First-principles data

According to optB88-vdW, Au3 Ca2 In2 Pd1 [No. 156] has a theoretical Eg of 0.0 eV.
At the DFT-r2SCAN level, Bi2 Co1 Fe1 O8 [No. 65] shows a theoretical Eg of 0.0 eV.
According to DFT-HSE06, Mg3 Mn1 N2 O1 [No. 123] has a theoretical Eg of 0.0 eV.
According to PBEsol+SOC, Al2O3 (alumina) [No. 194] has a theoretical Eg of 4.3 eV. In the lab, Al2O3 (α (corundum), R-3c) shows a band gap of 9.0 eV (approximate value).
According to LC-ωPBE, Ag1 Cu3 Hf2 S4 Se2 [No. 1] has a theoretical Eg of 6.3 eV.
According to mBEEF, Ni5B2 [Cmmm] has a theoretical Eg of 0.0 eV.
At the DFT-r2SCAN level, Co1 Cu1 S2 [No. 194] shows a theoretical Eg of 0.5 eV.
At the DFT-HSE06 level, Ir1 Ni3 Ti4 [No. 166] (+1.6% (0001) biaxial strain) shows a theoretical Eg of 0.0 eV.
According to HSE12s, NaBeAs [P63/mmc] (-1% biaxial strain in the (10-10) plane) has a theoretical Eg of 1.9 eV.
At the HSE06+D3(BJ) level, AuGa2Sb3As6 [P3m1] shows a theoretical Eg of 0.0 eV.
According to DFT-r2SCAN, Sr3PbTi2O9 [P-3m1] (on the lattice of Sr3PbSn2O9) has a theoretical Eg of 2.0 eV.
At the GW (G₀W₀@HSE06) level, Br6 Mn1 Sr2 [No. 148] shows a theoretical Eg of 5.8 eV.